{"formula": "InPtNb", "sg": "Pnma, #62", "xc": "r²SCAN", "volumetric mass density [g/cm3]": 11.92, "decomposition energy (negative if stable) [meV atom⁻¹]": 214, "E_coh per atom [eV per atom]": 5.18, "DOS at the Fermi level [per eV per atom]": 0.44}
{"formula": "EuSr2I4Cl2", "sg": "C2/c, #15", "xc": "PBE", "volumetric mass density [g/cm3]": 3.41, "decomposition energy (negative if stable) [meV atom⁻¹]": 19, "E_coh per atom [eV per atom]": 3.43}
{"formula": "BaSrO6", "sg": "Pm-3, #200", "xc": "PBE", "volumetric mass density [g/cm3]": 4.43, "decomposition energy (negative if stable) [meV atom⁻¹]": 11, "E_coh per atom [eV per atom]": 4.18, "DOS at the Fermi level [per eV per atom]": 0.34}
{"formula": "ReSbTe", "sg": "C2/m, #12", "xc": "r2SCAN+rVV10", "volumetric mass density [g/cm3]": 9.81, "E_coh per atom [eV per atom]": 4.32, "DOS at the Fermi level [per eV per atom]": 0.37}
{"formula": "AgRuCa3", "sg": "Im-3, #204", "xc": "r²SCAN", "volumetric mass density [g/cm3]": 3.71, "decomposition energy (negative if stable) [meV atom⁻¹]": 370, "E_coh per atom [eV per atom]": 2.86, "DOS at the Fermi level [per eV per atom]": 0.60}
{"formula": "Hg2MnBa2As2O2", "sg": "I4/mmm, #139", "xc": "r²SCAN", "volumetric mass density [g/cm3]": 8.06, "E_coh per atom [eV per atom]": 3.54, "DOS at the Fermi level [per eV per atom]": 0.054}
{"formula": "InNiCl3", "sg": "I4/mcm, #140", "xc": "r2SCAN+U+rVV10", "volumetric mass density [g/cm3]": 4.20, "decomposition energy (negative if stable) [meV atom⁻¹]": 153}
{"formula": "RbPaS3", "sg": "Cmcm", "xc": "r²SCAN", "volumetric mass density [g/cm3]": 4.76, "decomposition energy (negative if stable) [meV atom⁻¹]": 8, "E_coh per atom [eV per atom]": 5.01}